ωB97M-V//ωB97X-D3(BJ) run on gas-phase dissociation ZnEtF⁻ → ZnF⁻ + C2H5 (remark: not checked against measurements; the ion is at best metastable; a dipole-bound anion wouldn't show in this basis) finished: E_diss at 0 K = 1.01 eV